Computed values

bare (10-10) face of AlN, C atom (bonded to 2 H, C and S) of intact adsorbed EtSH, coverage 1.08 per nm² | r²SCAN ΔSCF on r²SCAN+rVV10 geometries (remark: its lab check passed, but had no case like this; at best metastable, as a reacted form is lower) | C 1s XPS peak position on a binding-energy scale zeroed at the adsorbate-free surface's vacuum level and calibrated with one measured line: 291.00 eV
perovskite (SrTiO3)_4 cell with 1 O missing and Ca occupying 1 of the Ti positions, lowest arrangement found, stress-free, space group Cm | r²SCAN+rVV10 (remark: not checked against measurements; the perovskite cell is partly reconstructed) | maximum atomic displacement of O relative to its ideal position: 1.73 Å
dissociative attachment process e + CHF2CHF2 → H + CHF2CF2⁻ in the gas phase, parent molecule: 1,1,2,2-tetrafluoroethane | B2GP-PLYP-D3(BJ)//ωB97X-D3(BJ) (remark: not checked against measurements) | 0 K thermochemical threshold energy: 2.78 eV
NaCl-type AlN with 16.7% Zn and 16.7% Zr substitution on the cation sublattice, stress-free, one quasi-random Al32Zn8Zr8N48 cell | HSE06 on r²SCAN+rVV10 geometries (remark: the same calculation in r2SCAN+rVV10 missed its lab check) | energy above the wurtzite phase: 266.3 meV per formula unit
H_i defect in amorphous In-Ga-Zn oxide, cation ratio In:Ga:Zn = 4:1:1, charge +1, as a hydroxyl whose O is bonded to In at 2.07 Å, In at 2.16 Å, with the next O 1.66 Å from H | DFT-r2SCAN (remark: a learned potential made the glass; this method's wavenumbers just missed their lab check) | harmonic O–H stretch wavenumber: 3037 1/cm | R_O-H: 0.999 Å | net Bader charge of H: 0.64 e
gaseous NiCl2(OMe2), name: dichloro(dimethyl ether)nickel | ωB97X-D3(BJ) | zero point energy (ZPE): 2.314 eV
reaction Al(hfac)(CH3)* → Al(hfac)* + CH3* on Rh(111), hfac: hexafluoroacetylacetonate | RPBE//rev-vdW-DF2 | Ea from the adsorbed reactant: 0.77 eV
non-crystalline In–Ga–Zn oxide with [In]:[Ga]:[Zn] = 3:1:2, O atom (bonded to 1 In and 2 Ga at 1.84 to 2.12 Å), defect-free, quenched sample 6 | HSE06 on r²SCAN geometries (remark: such values missed their lab check; a learned potential made the glass) | ¹⁷O QCC (C_Q): 5.39 MHz